Simulation summary

P substituting for Ru at the coincidence interface of RuAl(110) with N-terminated TiN(111), substituting for Ru 0.8 Å from the interface plane, one solute atom per 1.64 nm², matched at 13:21 surface cells, rotated by 11.3°, TiN strained by 1.7% and -1.2% by DFT-r2SCAN (remark: not checked against measurements; an idealized interface, with no sites tried inside the TiN) → E$_{seg}$ relative to a substitutional site in bulk RuAl (negative if bound) -0.94 eV